## Zr5CN4(01-12) slab in #166
r²SCAN results
surface energy: 2.03 J/m^2

## Cd6Te5S in P-421m, (103) surface
r2SCAN+rVV10 results
surface energy: 0.38 J/m^2